First-principles data

| Compound | Space group | Theory | Electron band mass [m_e] |
|---|---|---|---|
| Hg4P6N12S | I-43m, no. 217 | DFT (r2SCAN) | 0.67 |